First-principles data

r2SCAN+rVV10//rev-vdW-DF2 gives the reaction Rh(cod)(Cp)* → Rh(cyclo[CCHCHCHCH])(cod)* + H* on Rh(211) precovered with 1.1 (Cp) per nm² (1.78 nm² cell, cod: 1,5-cyclooctadiene) (remark: the same calculation in rev-vdW-DF2 missed its lab check on clean surfaces' barriers; an adsorbate's ring lies on the surface, and has nearly left its metal; the slab's lower magnetic state isn't used) an activation barrier from the adsorbed reactant of 0.46 eV. RPBE//rev-vdW-DF2 predicts that the reaction Ru(Me-amd)2(CO)2* → Ru(Me-amd)(CO)2* + Me-amd* on Ru(10-15) precovered with 5.9 Al per nm² (1.69 nm² cell, Me-amd: N,N'-dimethylacetamidinate) (remark: DFT didn't follow the whole path) has an activation barrier from the adsorbed reactant of 0.00 eV and an energy of the transition state relative to the gas-phase reactant of -1.04 eV. r2SCAN+rVV10//rev-vdW-DF2 gives Ti(C6H6)2* → Ti(C6H6)* + C6H6* on silicon-terminated C54-TiSi2(111) with 7.7 preadsorbed CH3/nm² (surface cell area 1.82 nm²) (remark: the same calculation in rev-vdW-DF2 missed its lab check on clean surfaces' barriers; the surface itself rearranges) an activation barrier from the adsorbed reactant of 1.67 eV and an energy of the transition state relative to the gas-phase reactant of 1.07 eV. r2SCAN+rVV10//rev-vdW-DF2 predicts that cleavage of chlorine from surface-bound Al(C2H5)Cl, with Al(C2H5) and Cl both staying adsorbed, on NiAl(100) terminated by aluminum (remark: the same calculation in rev-vdW-DF2 missed its lab check) has an activation barrier from the adsorbed reactant of 0.18 eV. RPBE//rev-vdW-DF2 gives the surface reaction MoO2I2_ads → MoO2I_ads + I_ads on Mo(110) with 7.1 × 10¹⁴ cm⁻² of preadsorbed CH3 (surface cell area 1.12 nm²) (remark: the barrier may be too high, as the path starts above the reactants' lowest state; the saddle has no imaginary mode on a rigid slab; DFT didn't follow the whole path) an activation barrier from the adsorbed reactant of 0.87 eV, an energy of the transition state relative to the gas-phase reactant of 0.35 eV and an energy of the transition state less that on the clean surface, both relative to the gas of 4.04 eV. r2SCAN+rVV10//rev-vdW-DF2 predicts that the reaction Cu(iPr-amd)* → Cu(CH3CH(CH2)NC(CH3)NCH(CH3)CH3)* + H* on Al-terminated θ-CuAl2(001) precovered with 1.1 iPr-amd per nm² (1.83 nm² cell, iPr-amd: N,N'-diisopropylacetamidinate) (remark: the same calculation in rev-vdW-DF2 missed its lab check on clean surfaces' barriers) has an activation barrier from the adsorbed reactant of 1.64 eV, an energy of the transition state relative to the gas-phase reactant of -3.14 eV and an energy of the transition state less that on the clean surface, both relative to the gas of 0.07 eV. RPBE//rev-vdW-DF2 gives the decomposition of adsorbed cyclo[CH(O)CH2CH2CHCHCH2CH2CH] to adsorbed 1,5-cyclooctadiene and adsorbed O on Ir(100) (cod: 1,5-cyclooctadiene) an activation barrier from the adsorbed reactant of 0.67 eV. r2SCAN+rVV10//rev-vdW-DF2 gives PFO(ads) → PF(ads) + O(ads) on the Pt(111) surface (remark: the same calculation in rev-vdW-DF2 missed its lab check) an activation barrier from the adsorbed reactant of 1.97 eV. rev-vdW-DF2 predicts that nitrogen loss from adsorbed CH2N (CH2N* → CH2* + N*) on the Mo/Si-terminated (110) slab of tetragonal MoSi2 (remark: this method missed its lab check) has an activation barrier from the adsorbed reactant of 1.38 eV. optB88-vdW//rev-vdW-DF2 gives the reaction CH3NH* → CH3* + NH* on Al-terminated D023-ZrAl3(110) (remark: the same calculation in rev-vdW-DF2 missed its lab check) an activation barrier from the adsorbed reactant of 2.05 eV. r2SCAN+rVV10//rev-vdW-DF2 predicts that the reaction CCC* → C2* + C* on Al/Ru-terminated RuAl(110) (remark: the same calculation in rev-vdW-DF2 missed its lab check; the slab's lower magnetic state isn't used) has an activation barrier from the adsorbed reactant of 1.02 eV. RPBE//rev-vdW-DF2 gives the formation of AlH2* and hfac* from AlH2(hfac)* on the Cu(111) substrate (hfac: hexafluoroacetylacetonate) (remark: a bond is so stretched that an adsorbate may be little more than its pieces; DFT didn't follow the whole path; the top lies below the separated reactants or products) an activation barrier from the adsorbed reactant of 2.09 eV. optB88-vdW//rev-vdW-DF2 predicts that the reaction SiH4* → SiH3* + H* on Si-terminated CoSi2(111) precovered with 1.3 iPr-amd per nm² (1.49 nm² cell, iPr-amd: N,N'-diisopropylacetamidinate) (remark: the same calculation in rev-vdW-DF2 missed its lab check on clean surfaces' barriers) has an activation barrier from the adsorbed reactant of 0.77 eV, a reverse activation barrier from the separately adsorbed products of 1.37 eV and an energy of the transition state relative to the gas-phase reactant of 0.43 eV. r2SCAN+rVV10//rev-vdW-DF2 gives the reaction dmap* → CH3CHCH2N(CH3)CH3* + O* on Ni/Si-terminated NiSi(010) (axes b < a < c) (dmap: 1-dimethylamino-2-propoxide) (remark: the same calculation in rev-vdW-DF2 missed its lab check) an activation barrier from the adsorbed reactant of 1.46 eV. r2SCAN+rVV10//rev-vdW-DF2 gives the reaction Sc(Me-amd)2* → Sc(CH3NC(CH3)NCH2)(Me-amd)* + H* on Sc/Si-terminated ScSi(010) (axes c < a < b) (Me-amd: N,N'-dimethylacetamidinate) (remark: the same calculation in rev-vdW-DF2 missed its lab check) an activation barrier from the adsorbed reactant of 1.01 eV. RPBE//rev-vdW-DF2 gives the AlH(CH3)2* → AlH(CH3)* + CH3* step on a mixed Al/Co-terminated CoAl(110) slab carrying 3.3 co-adsorbed CH2CHCH2 per nm² (surface cell area 0.91 nm²) (remark: the saddle has no imaginary mode on a rigid slab; the barrier may be too low, as DFT didn't follow the whole path) an activation barrier from the adsorbed reactant of 1.19 eV, a reverse activation barrier from the separately adsorbed products of 1.97 eV and an energy of the transition state relative to the gas-phase reactant of 0.04 eV.